Calculated properties

## amorphous InGaZnO4, In atom (bonded to 6 O; to 5 O without the defect; 3.87 Å from the defect) at an O vacancy (charge +2; the missing O was bonded to 1 In, 2 Ga and 1 Zn; nearest metals In at 2.3 Å, Zn at 2.3 Å, Ga at 2.4 Å, Ga at 2.7 Å and Ga at 2.9 Å)
r²SCAN results
remark: such values missed their lab check, which had only other elements; a learned potential made the glass; includes a lasting rearrangement of the glass
quadrupole coupling constant C_Q of ¹¹⁵In: -189 MHz
asymmetry parameter of the nuclear quadrupole interaction: 0.10